TiAl3-type TaPd₃(100) surface, 3.9 Å thick film
functional: GGA-PBE
electronic DOS in a window of about ±0.2 eV centered on the Fermi energy: 1.138 states/eV per atom

intermetallic ZnAl₂ in P3̄m1, substitutional In on the Al site (InAl) (next to 12 Al), 1 out of 16
functional: PBE+D3
electronic DOS in a window of about ±0.4 eV centered on the Fermi energy: 0.381 states/eV per atom

MgCdSSe in R3m
functional: MACE-MPA-0 (machine-learned potential)
volume: 26.7 A^3/atom

yttrium scandium indium nitride YSc₂In₂N₅ in R3̄m
functional: PET-OMAD-S (machine-learned potential)
ΔE_f: -1.12 eV per atom

LaVN₂F₂(110) surface in Imma, 10.7 Å thick film
functional: GGA-PBEsol
E_vac − E_VBM: 5.47 eV

1T-hafnium(IV) selenide in P3̄m1, freestanding sheet, thickness of 5 layers
functional: PBE+D3(BJ)
cleavage energy: 0.49 J/m²

TaAs in I41md
functional: r2SCAN meta-GGA
volume: 17.4 A^3/atom

intermetallic NiCu₂Au in P2/m, substitutional Li on the Au site (LiAu), 12.5% Li doping
functional: DFT-LDA
electronic DOS in a window of about ±0.4 eV centered on the Fermi energy: 0.586 states/eV per atom

CdHgZn2S4 in P3m1, (11-20) surface, 5.9 Å film
functional: GGA-PBE
E_vac − E_VBM: 6.01 eV

BaSrHfTiO6 in F-43m
functional: GGA-PBE
bulk elastic modulus: 163 GPa

Zn2SSe in R3m, (11-20) surface, 3.9 Å film
functional: HSE06@PBE
calculated band gap: 3.71 eV

ZrTiO₄ (zirconium titanate) in I4̄m2, substitutional Bi on the Ti site (BiTi), 1 out of 5
functional: revPBE
total magnetization of the cell: 1 Bohr magnetons
maximum spin magnetic moment on a single atom: 0.165 Bohr magnetons

Al₅PAs₄ in Cm
functional: GGA-PBEsol
volume: 22.4 A^3/atom

hafnium tin selenide HfSnSe₄, freestanding sheet
functional: r2SCAN meta-GGA
WF: 6.10 eV

TeSe in C2
functional: HSE06 hybrid DFT
calculated band gap: 0.92 eV
lab value: Se0.5Te0.5 (alloy, P3121): optical gap 0.75 eV (approximate, nominal composition, optical absorption)

chalcopyrite-type zinc silicon diphosphide(110) surface, 5.7 Å thick film
functional: GGA-PBE
calculated band gap: 0.35 eV
lab value: bulk ZnSiP2 (chalcopyrite, I-42d): band gap 2.05 eV (single crystal, 298 K, approximate value)

Heusler MnNi2Ge in Fm-3m, (110) surface, 8.2 Å film
functional: GGA-PBEsol
WF: 4.63 eV

intermetallic Au₂Ag₃Cu₃ in P4mm, substitutional Pt on the Au site (PtAu) (next to 4 Ag and 8 Cu), 1 out of 8
functional: GGA-PBEsol
substitution energy: -0.20 eV

tungsten molybdenum nitride WMoN₂ in P3m1, (112̄0) slab, 4.4 Å thick film
functional: GGA-PBE
electronic DOS in a window of about ±0.2 eV centered on the Fermi energy: 0.472 states/eV per atom

gallium aluminum phosphide Ga₄AlP₅ in I4̄m2
functional: RPBE
remark: doubtful: it includes the strain energy of another functional's geometry
ΔE_f: -0.46 eV per atom

Hf₂N₂O(001) surface in C2/c, 9.6 Å thick film
functional: LAK
E_vac − E_VBM: 2.82 eV

CrGeTe₂(100) surface in Pnnm, 10.2 Å thick film
functional: DFT-LDA
electronic DOS in a window of about ±0.2 eV centered on the Fermi energy: 0.316 states/eV per atom
spin polarisation near the Fermi level: 97.30 %
maximum spin magnetic moment on a single atom: 3.833 Bohr magnetons

intermetallic WAl₁₂(001) surface in Im3̄, 7.6 Å thick film
functional: PET-OMat-S (machine-learned potential)
surface formation energy: 1.17 J/m²

zinc cadmium selenide Zn₃CdSe₄ in P4̄3m
functional: PET-OMAD-S+D3(BJ) (machine-learned potential)
bulk elastic modulus: 64 GPa